DFT results

Crystal  Symmetry  Theory  Result  experimental value
Os2SiB2  Cmmm, No. 65  r2SCAN meta-GGA  density 13.59 g/cm3; ΔE vs. competing phases 576 meV per atom; energy of cohesion 6.44 eV atom⁻¹; DOS(E_F) 0.33 per eV per atom  -
Ca2Fe2O5 (dicalcium ferrite)  Ima2, No. 46  DFT (PBEsol)  density 4.17 g/cm3  Ca2Fe2O5 (Pnma): density 4.01 g/cm³
NaAcO2  C2/c, No. 15  DD-r2SCANH with spin-orbit coupling  theoretical band gap 5.0 eV  -
Ta4Nb2FeNi2  I4/mcm, No. 140  r2SCAN meta-GGA  density 12.93 g/cm3; ΔE vs. competing phases 33 meV per atom; energy of cohesion 6.66 eV atom⁻¹; DOS(E_F) 0.89 per eV per atom  -
Cu2IrO3  C2/m  r2SCAN+rVV10  V/N 12 Å³/atom  -
Ti2AgH2  I4/mmm, No. 139  rev-vdW-DF2  enthalpy of formation -0.3 eV atom⁻¹  -
LiMn3O2(BO3)  Ama2, No. 40  r2SCAN+U  V/N 12 Å³/atom  -
Pb2TiTcO6  Pnc2, No. 30  r2SCAN meta-GGA  largest local moment 1.49 μ_B; J_s 0.00 T; energy of the lowest non-ferromagnetic order relative to the ferromagnetic state -299 meV per magnetic atom  -